compound, space group, case, method, remark, result
Y₃AuAl₃Si₂, No. 157, "neutral Au_{Y} defect, 54-atom supercell, elemental reference states", PBEsol, -, formation energy E_f 2.04 eV
Nb4W5Mo, P4/mmm, "(101) surface, 12.5 Å film", PBEsol, -, E_vac − EF 3.76 eV
Y₄CoPd, No. 15, "(001) surface, film thickness 5.1 Å", LDA, -, density of states within about 0.2 eV of the Fermi energy 0.935 states/eV per atom
HfFe₄Ge₂, No. 136, -, SevenNet-l3i5 (machine-learned potential), -, modulus of rigidity (Hill average) 36.97 GPa; Young's modulus (Voigt–Reuss–Hill average) 102.4 GPa; C11 175.1 GPa; C12 143.6 GPa; C13 133.1 GPa; C33 167.3 GPa
MoMn2Ga, Fm-3m, -, r²SCAN, doubtful, magnetic moment per atom 1.37 Bohr magnetons per atom
Au₈AgIn₂, No. 71, "(001) surface, film thickness 17.7 Å", WC, doubtful: it includes the strain energy of another functional's geometry, surface energy σ 1.27 J m⁻²
Nb₃WC₄, No. 42, -, HSE06, -, density of states within about 0.4 eV of the Fermi energy 0.436 states/eV per atom
Mn₂FePt₃Ni₆, No. 123, "Co_{Ni} defect (next to 4 Mn, 4 Ni and 4 Pt), 1-in-24 replacement", PBEsol, -, a 3.693 angstrom; c-axis length 10.66 angstrom; average distance from the dopant site to its 12 nearest neighbors 2.581 angstrom; relative change in mean atomic volume -0.027 %
BaRh₂B₂, No. 139, "(101) surface, film thickness 3.7 Å", r²SCAN, -, surface energy σ 1.44 J m⁻²
AgIn5, -, "(110) film, about 9 Å thick", PBEsol, -, E_vac − EF 4.06 eV
Sc₃RhAl₃Si₂, No. 189, -, PBEsol, without LO-TO splitting, highest Γ-point phonon frequency 387 cm^-1
ThCuAsO, No. 129, "(100) surface, film thickness 3.9 Å", SG4, -, density of states within about 0.2 eV of the Fermi energy 0.291 states/eV per atom
Zr₂Pd₄ZnAl, No. 164, -, HSE06, -, calculated VBM–CBM gap 0.00 eV
SnGe₅, No. 156, "neutral Sn_{Ge} defect (site 5 of 10), supercell of 48 atoms", LDA, -, calculated E_LUMO − E_HOMO 0.000 eV
Ca₃Ga₄Si₂, No. 12, -, PBEsol, -, Debye temperature derived from elastic moduli 396.1 K
NaMoO₃F, No. 11, "(010) surface, film thickness 7.4 Å", PBEsol, -, IP 8.08 eV
Ga8P6AsSb, Amm2, "N substituting for P (site 3 of 3), 8.33% N", r²SCAN, -, a 7.779 angstrom; lattice constant b 7.804 angstrom; c-axis length 10.99 angstrom; average distance from the dopant site to its 4 nearest neighbors 2.071 angstrom; relative change in mean atomic volume -3.134 %
Sc₅AsTe₅, No. 12, "(100) surface, film thickness 18.1 Å", PBEsol, -, density of states within about 0.2 eV of the Fermi energy 0.507 states/eV per atom
MgSnO₂, No. 40, "(010) surface, film thickness 9.3 Å", HISS, -, EA 2.14 eV
Ba₃InSb₂O₉, No. 164, -, MS-PBEl, doubtful: it includes the strain energy of another functional's geometry, E_form -2.07 eV atom⁻¹
AgCu₄F₈, No. 12, "neutral V_{Cu} defect (site 2 of 2), supercell of 26 atoms", HSE06, "doubtful: the average over energy may be far from the value at the Fermi level itself, and can even change the other way", density of states within about 0.4 eV of the Fermi energy 0.001 states/eV per atom
Sc₂Ni₆B, No. 225, "(111) surface, film thickness 4.3 Å", r²SCAN, -, surface energy σ 1.88 J m⁻²
Cd3ZnS4, R3m, "(11-20) surface, 6.0 Å film", PBEsol, -, IP 5.91 eV
SnSi3, P-4m2, "neutral Sn-on-Si antisite (site 3 of 5), 24-atom cell", r²SCAN, -, average outward displacement of the defect's nearest neighbors 0.152 angstrom; maximum atomic displacement in the host lattice 0.154 angstrom